When an O atom (bonded to 1 Ga and 2 Zn; 2.53 Å from the defect) at an O vacancy (charge 0; the missing O was bonded to 2 Ga and 1 Zn; nearest metals Ga at 1.4 Å, Ga at 1.7 Å, Zn at 2.3 Å, Ga at 3.1 Å and Ga at 3.1 Å) in non-crystalline Ga-Zn oxide of metal composition Ga:Zn = 2:1 is calculated with DFT (r2SCAN) (remark: not checked against measurements; a learned potential made the glass; with the core hole its sign may differ), the O 1s XPS binding energy shift (initial-state approximation) referenced to the mean of all O sites in the defect-free film is -1.03 eV and the O 1s BE shift (initial state only, same atom, defective minus pristine) is 0.35 eV. We ran DFT (r2SCAN) on a Ga dangling bond (backed by two As and one O) with added F near the interface of Al2O3 on Ga-terminated GaAs(001) (0.5 Å into the GaAs from interface 2, the lower cation-terminated (001) face of GaAs against Al2O3) (remark: one site in one model; the site was built around H, so may be tight; a lower structure may be missing; not checked against measurements) and found that its E_bind of F (isolated-atom reference, positive = stable against loss of the atom), same charge 0 with and without the atom is 5.65 eV, its energy released on binding a free F atom when E_F lies at the top of the GaAs valence band is 5.10 eV, its energy gain on capture of a neutral F atom from vacuum (Fermi level at the centre of the GaAs gap, positive if exothermic) is 5.53 eV and its energy gain on capture of a neutral F atom from vacuum (Fermi level at the GaAs conduction-band minimum, positive if exothermic) is 5.60 eV. When an O atom (bonded to 2 In and 1 Ga; to 3 In and 1 Ga without the defect; 2.71 Å from the defect) at an O vacancy holding one H (charge +1; as H on metal; the missing O was bonded to 2 In and 1 Ga; nearest metals In at 1.9 Å, Ga at 2.0 Å, In at 2.5 Å, In at 3.4 Å and In at 3.4 Å) in amorphous In-Ga oxide (In:Ga = 2:1) is calculated with HSE06 on r2SCAN geometries (remark: such values missed their lab check; a learned potential made the glass), the ¹⁷O quadrupole coupling constant (C_Q) is 5.49 MHz. We ran r2SCAN+rVV10 on Be+Zr co-substituted rocksalt GaN (cation-site fractions: 25% Be, 25% Zr) (fully relaxed, single Ga24Be12Zr12N48 SQS) (remark: this method missed its lab check) and found that its E − E_wz is 433.4 meV per formula unit. We ran LAK on r2SCAN geometries on an In atom (bonded to 6 O at 2.10 to 2.25 Å) in non-crystalline In-Ga oxide of metal composition In:Ga = 3:1 (defect-free, melt-quenched sample 5) (remark: such values missed their lab check, which had only other elements; a learned potential made the glass) and found that its ¹¹⁵In nuclear quadrupole coupling constant (C_Q) is 113 MHz. We ran PBEsol on HSE06 geometries on a copper substitutional on zinc adjacent to a sodium substitutional on zinc in wurtzite ZnO (charge 0, spin 1, about Cs symmetry, nucleus: Na with 4 O at 2.17 to 2.25 Å, part of the defect, 3.17 Å from the atom with the most spin) and found that its C_Q(²³Na) is 1.32 MHz and its Voronoi atomic spin population ρ is 0.003 electrons. When an O atom (bonded to 2 In and 1 Ga; 3.40 Å from the defect) at an O vacancy holding two H (charge 0; as two H on metals; the missing O was bonded to 1 Ga and 2 Zn; nearest metals Ga at 1.9 Å, Zn at 1.9 Å, Zn at 2.1 Å, Zn at 3.1 Å and Ga at 3.3 Å) in amorphous phase of In-Ga-Zn-O with 1:1:2 cation stoichiometry is calculated with HSE06 on r2SCAN geometries (remark: such values missed their lab check; a learned potential made the glass), the ¹⁷O quadrupole coupling constant (C_Q) is 5.45 MHz. We ran DD-RSH-CAM on Y on Hf's site in HfZrO4 (P-1) (an ordered alloy) (remark: this method missed its lab check) and found that its (-/+) level's depth below the conduction band minimum is 4.98 eV.